Calculated properties

Compound  Symmetry  Method  Cell volume per atom [Å3/atom]
Bi3Te2Se  P-3m1, no. 164  PBE+D3(BJ)  32.2
Hf2ScYO7  C2, no. 5  PBEsol  15.0